DFT results

NaLi₄AuO₄ (C2/m); r2SCAN meta-GGA; electronic contribution to the dielectric constant from r2SCAN 3.60
RbAlSiTe4 (P4/nbm); r2SCAN meta-GGA; electronic contribution to the dielectric constant from r2SCAN 5.53